Crystal & Space group & Case & Functional & Remark & ΔE_sub [eV] \\
\hline
CaYRh4Ge4 & Cmmm & Co substituting for Rh, 1 in 12 & PBEsol & - & 0.8 \\
Cd₅HgS₂Te₄ & P3m1 & Bi substituting for Te (site 4 of 4), 1-in-12 replacement & HSE06 & doubtful: it includes the strain energy of another functional's geometry & 2.0 \\
Sr3Ti2RuO9 & Cmmm & Nb substituting for Ti, 1 in 4 & r²SCAN & - & 0.7 \\
Ca₂VN₃ & Cmc2₁ & Ta substituting for vanadium, 1-in-6 replacement & MACE-MPA-0 (machine-learned potential) & - & -0.7 \\
HfIrAl₂ & Cmcm & Au substituting for Ir, 1-in-8 replacement & PBEsol & - & 0.6 \\
Zn3V2O8 & Cmce & Ti substituting for Zn (site 2 of 2), 1 in 6 & HSE06 & doubtful: it includes the strain energy of another functional's geometry & -3.6 \\
SnGe₅Si₈ & Imm2 & C substituting for Ge (site 3 of 5), 1-in-10 replacement & PBEsol & doubtful & 1.7 \\
2H-MoTe₂ & - & K substituting for Mo, 1-in-8 replacement & MACE-MPA-0 (machine-learned potential) & doubtful: it includes the strain energy of another functional's geometry & 2.9 \\
Mg₆LaCu₂ & P4/mmm & Cd substituting for Mg (site 2 of 3), 1-in-24 replacement & HSE06 & - & -0.3 \\
Hf2Ta3Ge4 & P21/c & Zn substituting for Ge (next to 1 Ge, 4 Hf and 4 Ta), 1 in 16 & r2SCAN-L & doubtful: it includes the strain energy of another functional's geometry & 0.2 \\
HfZr₅TiN₇ & Cm & O substituting for N (site 6 of 7), 1-in-21 replacement & PBEsol & - & -1.4 \\
CsCl-type NiMn & - & Ta substituting for Ni, 1-in-16 replacement & MACE-MPA-0 (machine-learned potential) & - & 0.6 \\
HgO & P3₂21 & Pd substituting for Hg, 1-in-12 replacement & MACE-MPA-0 (machine-learned potential) & doubtful: it includes the strain energy of another functional's geometry & 1.1 \\
AuCu & R3̄m & Cd substituting for Au, 1-in-16 replacement & PBEsol & - & -0.1 \\
Sc4Pt2PdAg & R-3m & Zr substituting for Sc (8-fold site), 1 in 16 & PBEsol & - & 0.6 \\
β-GaSe & - & Ta substituting for Se, 1-in-16 replacement & r2SCAN+rVV10 & doubtful: it includes the strain energy of another functional's geometry & 5.5 \\
Y₃Sc₃In₂N₈ & Pm & Pb substituting for In (site 1 of 2), 1-in-4 replacement & MACE-MPA-0 (machine-learned potential) & - & 1.6 \\
ordered Mg₀.₁₂₅Zn₀.₈₇₅S₀.₈₇₅Se₀.₁₂₅ & P3m1 & As substituting for S (site 6 of 7), 1-in-21 replacement & PET-OMat-S (machine-learned potential) & - & 2.3 \\
chalcopyrite-type ZnSiP₂ & - & Pt substituting for Si, 1-in-10 replacement & MS-PBEl & doubtful: it includes the strain energy of another functional's geometry & 1.9 \\
ordered ScAs₀.₅Sb₀.₅ & R3̄m & Sn substituting for Sb, 1-in-7 replacement & PET-MAD-S 1.6 (machine-learned potential) & - & 1.4 \\
Ta₄InC₂P & P6̄m2 & Hf substituting for Ta (site 1 of 2), 1-in-16 replacement & r²SCAN & - & -0.9 \\
AuSe₆Br₂ & P1̄ & I substituting for Br, 1-in-6 replacement & r²SCAN & doubtful: it includes the strain energy of another functional's geometry & 0.2 \\
CaY₂Cu & P4/mmm & Au substituting for Cu, 1-in-8 replacement & r²SCAN & - & -1.4 \\
D022 TiAl3 & I4/mmm & Mn substituting for Al (site 1 of 2), 1 in 27 & PBEsol & - & 1.3 \\
A15 Ti₃Ir & - & Ta substituting for Ti, 1-in-24 replacement & PBEsol & - & 0.1 \\
Pt₂B & P6₃/mmc & Li substituting for Pt, 1-in-16 replacement & PET-MAD-S 1.6 (machine-learned potential) & - & -0.7 \\
CrB-type YSi & Cmcm & La substituting for Y, 1 in 16 & r²SCAN & - & 0.5 \\
As₂Se₅ & Fdd2 & Sb substituting for Se (next to 1 As and 1 Se), 1-in-20 replacement & HSE06 & doubtful: it includes the strain energy of another functional's geometry & 1.1 \\
RaAs₃ & C2/m & La substituting for Ra, 1-in-8 replacement & r²SCAN & - & 0.0 \\
V2NbMoS8 & Imm2 & Cd substituting for V, 1 in 4 & HSE06+D3(BJ) & doubtful: it includes the strain energy of another functional's geometry & 4.6 \\
Ni₂AuIn₂ & P3m1 & Pt substituting for Au (6-fold site), 1-in-6 replacement & OFR2 & doubtful: it includes the strain energy of another functional's geometry & -0.1 \\
Sr2Cu4ZnSi3 & C222 & Ga substituting for Si (4-fold site), 1 in 9 & HSE06 & doubtful: it includes the strain energy of another functional's geometry & -0.1 \\